Computed values

Ge(111), with one H on each top Ge atom, etch step (*Ge)SiI3 + H2O(g) → *GeH + SiI3(OH)(g) (H2O breaking the last Si-Ge back bond), 1.25 nm² cell by r2SCAN+rVV10 → out-of-plane dipole change per cell at the transition state (relative to the surface before reaction, positive outwards) 0.35 e Å, Hirshfeld charge at the saddle point on the Ge atom taking part in the reaction -0.08 e, Hirshfeld charge at the saddle point on the Si atom taking part in the reaction 0.26 e, Hirshfeld charge at the saddle point on the O atom taking part in the reaction -0.13 e, Hirshfeld charge at the saddle point on the H atom taking part in the reaction 0.09 e, shift in the out-of-plane dipole per cell relative to the pre-step surface (positive toward vacuum, after reaction and loss of any volatile product) 0.15 e Å
(0001) face of β-Si3N4 bearing 6.0 NH2 and 6.0 NH per 100 Å², reaction N-H* + ZrCp(NMe2)3 → N-Zr(NMe2)3* + CpH (first ligand exchange), 1.50 nm² cell by r2SCAN+rVV10 → shift in the cell's dipole toward the vacuum after the step and purge of any gaseous product, referenced to the pre-step surface -0.10 e Å